[DFT (PBEsol)] HfAl intermetallic [P6̄m2, no. 187], uniaxial [11̄00] strain of -1%: theoretical band gap = 0.00 eV
[HSE06@PBE] cadmium(II) iodide (CdI₂) [R3̄m, no. 166]: theoretical band gap = 2.82 eV [measured: CdI2 (phase not stated): band gap = 3.5 eV]
[DFT (PBE)] GaN [P63/mmc], at 4.5 GPa (remark: doubtful: the pseudopotential, basis or grid may have caused an error): theoretical band gap = 1.23 eV [measured: GaN (wurtzite, P63mc) at ambient pressure: band gap = 3.4 eV (at Γ)]
[HSE06@PBE] γ-germanium(IV) nitride: theoretical band gap = 3.11 eV